Compound  Space group  System  experimental value  Method  Remark  Result
HfSiC<sub>2</sub>  R3m, No. 160  -  -  PET-OMat-S (machine-learned potential)  doubtful: the cell is unstable against strain in DFT  polycrystalline shear modulus in the Voigt-Reuss-Hill approximation 53.02 GPa; E<sub>Hill</sub> 143.2 GPa; c<sub>11</sub> 272.6 GPa; c<sub>12</sub> 85.84 GPa; c<sub>13</sub> 95.74 GPa; c<sub>33</sub> 343.8 GPa
WN  P-6m2, No. 187  on the lattice of TaN  unstrained WN (phase not stated): Young's modulus = 390 GPa (single crystal)  PET-OMat-S (machine-learned potential)  -  polycrystalline shear modulus in the Voigt-Reuss-Hill approximation 95.50 GPa; E<sub>Hill</sub> 256.7 GPa; c<sub>11</sub> 445.0 GPa; c<sub>12</sub> 128.5 GPa; c<sub>13</sub> 214.5 GPa; c<sub>33</sub> 485.9 GPa
TaSbO<sub>5</sub>  C2/m, No. 12  -  -  SevenNet-l3i5 (machine-learned potential)  -  polycrystalline shear modulus in the Voigt-Reuss-Hill approximation 75.84 GPa; E<sub>Hill</sub> 200.3 GPa; Voigt-Reuss-Hill Poisson ratio ν<sub>VRH</sub> 0.321; polycrystalline longitudinal sound velocity 6.684 km s⁻¹; transverse wave speed c<sub>T</sub> in a polycrystalline solid 3.436 km s⁻¹; Debye temperature from elastic wave velocities 473.8 K
GaAl<sub>4</sub>As<sub>5</sub>  I-4, No. 82  -  -  GFN1-xTB (tight binding)  -  polycrystalline shear modulus in the Voigt-Reuss-Hill approximation 28.27 GPa; E<sub>Hill</sub> 74.00 GPa
PtPdGeSi  Pm  -  -  SevenNet-l3i5 (machine-learned potential)  -  polycrystalline shear modulus in the Voigt-Reuss-Hill approximation 28.72 GPa; E<sub>Hill</sub> 80.69 GPa
CoPt<sub>5</sub>GeSi<sub>5</sub>  Pm, No. 6  -  -  MACE-MPA-0 (machine-learned potential)  -  polycrystalline shear modulus in the Voigt-Reuss-Hill approximation 62.13 GPa; E<sub>Hill</sub> 168.1 GPa
CrZn<sub>2</sub>Te<sub>3</sub>  Imm2, No. 44  -  -  MACE-MPA-0 (machine-learned potential)  -  polycrystalline shear modulus in the Voigt-Reuss-Hill approximation 14.88 GPa; E<sub>Hill</sub> 39.74 GPa
MnAgAl<sub>4</sub>  I4/mmm, No. 139  -  -  SevenNet-0 (machine-learned potential)  -  polycrystalline shear modulus in the Voigt-Reuss-Hill approximation 32.72 GPa; E<sub>Hill</sub> 89.90 GPa
β-InSe  P63/mmc  at 2 GPa  -  PBE+D3(BJ)  -  polycrystalline shear modulus in the Voigt-Reuss-Hill approximation 18.15 GPa; E<sub>Hill</sub> 47.31 GPa; c<sub>11</sub> 71.73 GPa; c<sub>12</sub> 29.16 GPa; c<sub>13</sub> 22.79 GPa
Mg<sub>2</sub>SSe  R3m, No. 160  -  -  PBE+D3(BJ)  -  polycrystalline shear modulus in the Voigt-Reuss-Hill approximation 15.95 GPa; E<sub>Hill</sub> 43.34 GPa; c<sub>11</sub> 77.84 GPa; c<sub>12</sub> 38.83 GPa; c<sub>13</sub> 36.57 GPa
Pt<sub>3</sub>Co<sub>2</sub>Al<sub>5</sub>  C2/m, No. 12  -  -  PET-OMat-S (machine-learned potential)  -  polycrystalline shear modulus in the Voigt-Reuss-Hill approximation 57.98 GPa; E<sub>Hill</sub> 156.2 GPa; Voigt-Reuss-Hill Poisson ratio ν<sub>VRH</sub> 0.347; polycrystalline longitudinal sound velocity 4.907 km s⁻¹; transverse wave speed c<sub>T</sub> in a polycrystalline solid 2.377 km s⁻¹; Debye temperature from elastic wave velocities 333.5 K
In<sub>4</sub>GaN<sub>5</sub>  Imm2, No. 44  -  -  PET-OMAD-S (machine-learned potential)  -  polycrystalline shear modulus in the Voigt-Reuss-Hill approximation 56.69 GPa; E<sub>Hill</sub> 149.5 GPa; Voigt-Reuss-Hill Poisson ratio ν<sub>VRH</sub> 0.319; empirically estimated Vickers hardness 8.560 GPa; polycrystalline longitudinal sound velocity 5.596 km s⁻¹; transverse wave speed c<sub>T</sub> in a polycrystalline solid 2.888 km s⁻¹
Nb<sub>2</sub>CPb  P6<sub>3</sub>/mmc, No. 194  -  -  PET-OMat-S (machine-learned potential)  -  polycrystalline shear modulus in the Voigt-Reuss-Hill approximation 71.27 GPa; E<sub>Hill</sub> 181.0 GPa; c<sub>11</sub> 236.4 GPa; c<sub>12</sub> 73.70 GPa; c<sub>13</sub> 91.83 GPa; c<sub>33</sub> 192.9 GPa
InGa5As6  P3m1  -  -  GFN1-xTB (tight binding)  -  polycrystalline shear modulus in the Voigt-Reuss-Hill approximation 27.32 GPa; E<sub>Hill</sub> 70.96 GPa; c<sub>11</sub> 97.79 GPa; c<sub>12</sub> 41.42 GPa; c<sub>13</sub> 31.75 GPa; c<sub>33</sub> 124.4 GPa
Al<sub>2</sub>NP  P3m1, No. 156  -  -  PET-OMAD-S (machine-learned potential)  -  polycrystalline shear modulus in the Voigt-Reuss-Hill approximation 45.37 GPa; E<sub>Hill</sub> 119.6 GPa; c<sub>11</sub> 162.0 GPa; c<sub>12</sub> 74.81 GPa; c<sub>13</sub> 65.95 GPa; c<sub>33</sub> 264.6 GPa
Hf<sub>2</sub>VTiN<sub>4</sub>  Cmmm, No. 65  -  -  PET-OMat-S (machine-learned potential)  -  polycrystalline shear modulus in the Voigt-Reuss-Hill approximation 132.9 GPa; E<sub>Hill</sub> 337.8 GPa; Voigt-Reuss-Hill Poisson ratio ν<sub>VRH</sub> 0.271; polycrystalline longitudinal sound velocity 6.514 km s⁻¹; transverse wave speed c<sub>T</sub> in a polycrystalline solid 3.650 km s⁻¹; Debye temperature from elastic wave velocities 549.7 K